Calculated properties

When the N-Nb pair (N_O–Nb_Zr) in baddeleyite (ZrO2) (charge -1, spin 1/2, on the O site with 4 Zr at a mean 2.21 Å, about C1 symmetry, nucleus: Zr with 7 O at 2.05 to 2.28 Å, 3.43 Å from the atom with the most spin) is calculated with HSE, the spin density integrated over the atom's Voronoi cell is 0.005 electrons, the s contribution to the site's PAW-sphere spin magnetisation is 0.002 electrons and the d-orbital spin population in the atom's PAW sphere is 0.004 electrons.
When the gas-phase dissociative electron attachment e⁻ + SnH(NMe2)2 → SnH(NMe2)⁻ + NMe2 is calculated with CCSD(T)//ωB97X-D3(BJ) (remark: not checked against measurements), the minimum energy thermochemically required for the reaction at 0 K is 0.42 eV.
When As on N's site next to B on Ga's site in wurtzite GaN [P63mc] (charge 0, Cs symmetry, local vibrational mode: the highest of 5) is calculated with r²SCAN, the harm. freq. is 837 cm^-1 and the ω_harm (defect B: ¹¹B → ¹⁰B) is 865 cm^-1.
We ran PBEsol (partly with r²SCAN force constants) + T-matrix and Boltzmann transport on interstitial Fe in MgO (charge +3, 5 unpaired electrons, no free-carrier scattering, 1e20 defects/cm³) (remark: the same calculation in r2SCAN missed its lab check on dopants that give free carriers; the defect's scattering is probably a little low; leaves out scattering by the defect's spin or reorientation) and found that its κph at 300 K for a 20 nm phonon-boundary scattering length is 13.2 W/mK, its κph at 300 K for a 100 nm phonon-boundary scattering length is 18.3 W/mK and its κph at 300 K for a 1000 nm phonon-boundary scattering length is 22.7 W/mK.
We ran HISS on a Ru-on-Si substitution in 4H-SiC [P63mc] (on the hexagonal site of Si, net spin 0 μB at charge 0 and 1 μB at charge -1) (remark: such values missed their lab check) and found that its 0 K emission peak width (FWHM) for capture of a VBM hole by the -1 charge state is 0.41 eV.
We ran harmonic transition-state theory on rev-vdW-DF2 on SiH3CH3* → SiH2CH3* + H* on NiSi(111) (Ni/Si-terminated) with 1.9 nm⁻² of preadsorbed N,N'-dimethylacetamidinate (1.54 nm² cell, Me-amd: N,N'-dimethylacetamidinate) (remark: this method missed its lab check on clean surfaces' barriers; the layer rearranges into a higher form than its reference, and a lower one may exist; the search may have missed a lower arrangement of the layer) and found that its log10 of the reverse rate coefficient in s⁻¹ per surface site at 300 °C, for unit coverages of the reacting species is 1.1.
When an O atom (bonded to 2 Ga and 1 Zn at 1.84 to 2.00 Å) in amorphous In-Ga-Zn-O (In:Ga:Zn = 3:2:1) (defect-free, quenched sample 8) is calculated with HSE06 on r²SCAN geometries (remark: such values missed their lab check; a learned potential made the glass), the ¹⁷O quadrupolar coupling constant C_Q is 5.95 MHz.
When an O atom (bonded to 4 In; 3.07 Å from the defect) at an O vacancy (charge 0; the missing O was bonded to 4 In; nearest metals In at 1.7 Å, In at 2.0 Å, In at 2.3 Å, In at 2.7 Å and In at 3.4 Å) in amorphous In2O3 (a-In2O3) is calculated with r²SCAN (remark: not checked against measurements; a learned potential made the glass; with the core hole its sign may differ), the initial-state O 1s binding energy relative to the average for oxygen in the defect-free film is 0.45 eV and the initial-state ΔBE(O 1s) vs. the same atom without the defect is 0.16 eV.
We ran r²SCAN on Zr substituting on the Al site at the (211) twin interface in the θ phase CuAl2 (substituting for Al 2.8 Å from the boundary plane, one solute atom per 0.74 nm²) (remark: not checked against measurements) and found that its ΔE_seg from a substitutional site in bulk CuAl2 (negative = attractive) is -0.21 eV.
We ran r²SCAN on r²SCAN+rVV10 geometries on a B atom (in BCl2; bonded to 2 Cl, and to N of the surface) of the adsorbed product of the step N-H* + BCl3 → N-BCl2* + HCl on TiN(111), with a full layer of NH in the places of the next N (coverage 1.08 per nm²) (remark: an idealized termination; the product may have lower forms) and found that its ground-state partial charge on B from Bader analysis is 2.08 e, its net Bader charge of the core-ionized boron atom, core-hole charge included is 0.82 e and its adsorbate's uptake of Bader electrons in response to core ionisation (overstates the charge transfer) is 1.35.
When substitutional Cu on the In site at a perfect screw dislocation in InP [F-43m] (Burgers vector 1/2⟨110⟩, line along ⟨110⟩, core structure: glide set, reconstructed with a double period, one defect per 16.7 Å of line) is calculated with r²SCAN (remark: not checked against measurements), the charge transition level ε(0/-1) in the bulk, relative to the VBM is 0.20 eV and the charge transition level ε(-1/-2) in the bulk, relative to the VBM is 0.51 eV.
When the reaction Rh(MeCp)(chd)* + O* → Rh(cyclo[CH2CHCHCHCHCH])(MeCp)* + OH* on Rh(111) precovered with 7.6 O per nm² (1.57 nm² cell, chd: 1,3-cyclohexadiene) is calculated with r²SCAN+rVV10//rev-vdW-DF2 (remark: the same calculation in rev-vdW-DF2 missed its lab check on clean surfaces' barriers; the layer has a lower arrangement that the search missed; the layer rearranges into a higher form than its reference, and a lower one may exist; the search may have missed a lower arrangement of the layer; the slab's lower magnetic state isn't used; it binds differently on the clean surface; the clean surface's cell may differ in width), the change in apparent activation energy relative to the clean surface, both measured from the gas phase is 0.47 eV.
When a wurtzite-phase Zn0.67Mg0.33O (0001) layer between two grounded Zr-terminated ZrB2 (0001) contacts (8 cation planes thick, ordered alloy with zigzag chains of the rarer cation, AlB2-type ZrB2 strained to fit the film, single domain) is calculated with r²SCAN+rVV10 (remark: this method missed its lab check; an interface reacted; sensitive to the k-mesh; carriers spilled into the film in r2SCAN+rVV10, so barriers and fields reflect a pinned band edge, not the interface; includes any change in the interface's bonding), the change in electron Schottky barrier height on polarization reversal (P away from minus toward the electrode) is -0.98 eV and the effective screening length λ_eff is -0.050 Å.
When an O atom (bonded to 3 Ga at 1.84 to 1.90 Å) in indium gallium oxide (amorphous, 1 In per 2 Ga) (defect-free, quenched sample 7) is calculated with HSE06 on r²SCAN geometries (remark: such values missed their lab check; a learned potential made the glass), the ¹⁷O quadrupolar coupling constant C_Q is 6.32 MHz.
When the band of the rock of CH3 bonded to Ge (mixed with the scissor of GeH2 bonded to C and Si; the lower in wavenumber of 2 such; one mode per cell) at the reacting site after the step GeH3CH3(g) → GeH2CH3* + H* (at the two atoms of one dimer (bare Si and bare Si)) on clean, 2×1-reconstructed (001) face of silicon (2.4 nm² cell) is calculated with r²SCAN+rVV10 (remark: the product may have lower forms), the harm. freq. is 821 cm^-1.
When sphalerite-type GaN with Li and Ti occupying 8.33% and 16.7% of the cation sublattice, respectively (stress-free, one quasi-random Ga36Ti8Li4N48 cell) is calculated with r²SCAN+rVV10 (remark: the same calculation in HSE06 missed its lab check), the calculated band gap Eg (counting any defect levels) is 0.72 eV.
When a vanadium-on-Mg substitution in ordered Mg0.5Zn0.5Se [P-4m2] (an ordered alloy) is calculated with r²SCAN+rVV10 with HSE06 band edges (remark: this method missed its lab check), the lowest stable charge state q is 0.00 e.
We ran DD-PBE0 on HSE06 geometries on the F-Ga pair (F_O–Ga_Sn) in rutile SnO2 [P42/mnm] (charge +1, spin 1/2, about Cs symmetry, nucleus: Sn with 6 O at 2.02 to 2.21 Å, 2.21 Å from the atom with the most spin) and found that its spin density integrated over the atom's Voronoi cell is -0.006 electrons.
We ran r²SCAN on HSE06 geometries on a Cr-on-Ti substitution in anatase TiO2 (charge +2, spin 1, about Cs symmetry, nucleus: Cr with 6 O at 1.62 to 2.06 Å, part of the defect and with the most spin) (remark: not checked against measurements; a lower, rearranged state exists; the ground state is unsure) and found that its ⁵³Cr quadrupolar coupling constant CQ is -14.4 MHz.
We ran r²SCAN on an O atom (bonded to 2 Ga and 1 Zn; 3.68 Å from the defect) at interstitial H (charge +1; as a hydroxyl; nearest metals Ga at 2.4 Å, Ga at 2.4 Å, Ga at 2.4 Å, Ga at 2.5 Å and Ga at 2.9 Å) in gallium zinc oxide (amorphous, 5 Ga per 1 Zn) (remark: such values missed their lab check; a learned potential made the glass) and found that its ¹⁷O quadrupolar coupling constant C_Q is 5.58 MHz and its EFG asymmetry parameter η is 0.60.
When a Ga dangling bond (backed by three As) near the interface of HfO2 on GaAs(110) (1.0 Å into the GaAs from interface 2, the lower (110) face of GaAs against HfO2, total charge 0, reaction: Ga• + NH3 → Ga-NH2 + H) is calculated with r²SCAN+rVV10 (remark: one path at one site in one model; the released atom ends up bonded, not free; not checked against measurements), the activation energy for the reverse reaction, Ea,r is 0.94 eV.
When the band of the N-H stretch of weakly hydrogen-bonded NH bonded to two Si (one mode per cell) at the reacting site after the step Ru(dmbd)(CO)3 → Ru(dmbd)(CO)2* + CO (dmbd = 2,3-dimethylbutadiene) on (0001) face of beta-Si3N4 carrying 6.0 NH2 sites and 6.0 NH sites per nm² (1.5 nm² cell) is calculated with GGA-PBEsol (remark: such values missed their lab check in r2SCAN+rVV10; the product may have lower forms), the harm. freq. is 3315 cm^-1.
When m-phase Hf0.5Zr0.5O2 (P21/c) containing lanthanum at 3.12% and phosphorus at 3.12% of all cations (stress-free, one quasi-random Hf15Zr15LaPO64 cell) is calculated with r²SCAN+rVV10, the monoclinic β angle is 98.4 ° and the cell volume normalised by the number of cation sites is 35.18 Å^3.
When an O atom (bonded to 1 Ga and 3 Zn; 3.66 Å from the defect) at interstitial H (charge +1; as a hydroxyl; nearest metals Ga at 2.4 Å, Zn at 2.4 Å, Ga at 2.7 Å, Ga at 2.7 Å and Zn at 2.9 Å) in amorphous Ga-Zn oxide (Ga:Zn = 1:1) is calculated with r²SCAN (remark: such values missed their lab check; a learned potential made the glass; includes a lasting rearrangement of the glass), the ¹⁷O quadrupolar coupling constant C_Q is 2.53 MHz and the EFG asymmetry parameter η is 0.46.